crystal	space group	theory	mean Se-site bond distance (CN = 4) [Å]
monoclinic indium bismuth selenide (InBiSe2)	C2/c	r2SCAN meta-GGA	2.782
monoclinic gold silver selenide (AuAg2Se2)	C2/m	DFT (PBEsol)	2.565
monoclinic PtSe2O8	C2/m	r2SCAN+rVV10	1.684